Simulation summary

Task: estimate the r2SCAN-D4//ωB97X-D3(BJ) result for the gas-phase dissociative ionization e⁻ + OsMe4 → OsMe3 + CH3⁺ + 2 e⁻ (remark: not checked against measurements).
Answer: 0 K thermochemical threshold energy 13.04 eV